Simulation summary

compound, symmetry, case, theory, remark, result
3C-SiC, F-43m, "interstitial H, 3C polytype, charge 0, spin 1/2, about Cs symmetry", DD-PBE0 on HSE06 geometries, this charge is never the stable one; the cell is far too small for this state, total carbon spin population 0.22 electrons; total hydrogen spin population 0.02 electrons; total silicon spin population 0.76 electrons
C, "Fd-3m, No. 227", "O_C–V_C, net charge 0, S = 1 spin state, roughly trigonal (C_3v)", HSE06, -, total carbon spin population 1.99 electrons; total oxygen spin population 0.01 electrons